Calculated properties

monoclinic HfZrMoO₆ (#8) | MS0 (remark: doubtful: it includes the strain energy of another functional's geometry) | ΔE_mix vs. C2/m Zr₂MoO₆ and C2/m Hf₂MoO₆ 0.626 meV/atom